Computed values

Compound  Space group  Method  Remark  Alloy formation enthalpy from the C2/m parent compounds Sb₂AsS₂ and Sb₂PS₂ [meV atom⁻¹]
Sb₄AsPS₄  Cm  r2SCAN+SOC  doubtful: it includes the strain energy of another functional's geometry  3.816